Calculated properties

## orthorhombic Rb<sub>4</sub>O<sub>8</sub>ICl<sub>3</sub> (space group Imm2, orthorhombic)
HSE06 hybrid DFT results
enthalpy of mixing ΔH<sub>mix</sub> from the Cmcm end members RbO<sub>2</sub>Cl and RbO<sub>2</sub>I: 8.310 meV/atom